r2SCAN run on PdBi2 (I4/mmm) finished: D_calc = 11.50 g/cm³, cohesive energy E_c = 3.04 eV atom⁻¹, DOS at the Fermi level = 0.43 per eV per atom [experimental value: density 11.87 g/cm³ (β, X-ray density)]
r2SCAN+rVV10 run on Zn2Mn2RbAs3 (No. 115) finished: D_calc = 5.18 g/cm³, formation energy ΔE_cp relative to the most competing phases = -6 meV atom⁻¹, cohesive energy E_c = 3.01 eV atom⁻¹
r2SCAN run on D03 Mg3Y (No. 225) finished: D_calc = 2.75 g/cm³, formation energy ΔE_cp relative to the most competing phases = -12 meV atom⁻¹, cohesive energy E_c = 2.41 eV atom⁻¹, DOS at the Fermi level = 0.45 per eV per atom
r2SCAN+rVV10 run on PtSeS (No. 156) finished: D_calc = 8.55 g/cm³, formation energy ΔE_cp relative to the most competing phases = 11 meV atom⁻¹, cohesive energy E_c = 4.40 eV atom⁻¹
PBE run on TlNaSe2 (No. 122), no spin finished: D_calc = 4.78 g/cm³, cohesive energy E_c = 2.65 eV atom⁻¹
r2SCAN run on CaBi3 (Pm-3m) finished: D_calc = 9.02 g/cm³, formation energy ΔE_cp relative to the most competing phases = 74 meV atom⁻¹, cohesive energy E_c = 2.63 eV atom⁻¹, DOS at the Fermi level = 0.41 per eV per atom
PBE run on RbTaN2 (I-42d) finished: D_calc = 6.05 g/cm³, cohesive energy E_c = 5.77 eV atom⁻¹
r2SCAN run on UBO4 (I41/amd) finished: D_calc = 8.10 g/cm³, formation energy ΔE_cp relative to the most competing phases = 71 meV atom⁻¹, cohesive energy E_c = 6.88 eV atom⁻¹
r2SCAN+rVV10 run on CuFeO5P (No. 15) finished: D_calc = 4.49 g/cm³, cohesive energy E_c = 5.16 eV atom⁻¹
r2SCAN run on Pt3MgS4 (No. 223), no spin finished: D_calc = 8.63 g/cm³, cohesive energy E_c = 4.48 eV atom⁻¹, DOS at the Fermi level = 0.02 per eV per atom
r2SCAN run on Mn4FePt5 (P4/mmm) finished: D_calc = 14.27 g/cm³, formation energy ΔE_cp relative to the most competing phases = 8 meV atom⁻¹, cohesive energy E_c = 5.27 eV atom⁻¹, DOS at the Fermi level = 0.30 per eV per atom
PBE run on Nd3O6B (No. 36) finished: D_calc = 6.16 g/cm³, formation energy ΔE_cp relative to the most competing phases = 87 meV atom⁻¹
PBE run on LiB6S3 (C2/m) finished: D_calc = 2.43 g/cm³, cohesive energy E_c = 5.22 eV atom⁻¹
r2SCAN+rVV10 run on Tl4RbCl5 (No. 63) finished: D_calc = 6.02 g/cm³, formation energy ΔE_cp relative to the most competing phases = 21 meV atom⁻¹, cohesive energy E_c = 3.09 eV atom⁻¹
PBE run on A15 GaV3, no spin finished: D_calc = 6.75 g/cm³, cohesive energy E_c = 4.87 eV atom⁻¹, DOS at the Fermi level = 2.18 per eV per atom [experimental value: GaV3 (Pm-3n): density 6.64 g/cm³ (x-ray lattice parameters)]
r2SCAN run on ZnAu3 (No. 139) finished: D_calc = 16.38 g/cm³, formation energy ΔE_cp relative to the most competing phases = 15 meV atom⁻¹, cohesive energy E_c = 3.07 eV atom⁻¹, DOS at the Fermi level = 0.22 per eV per atom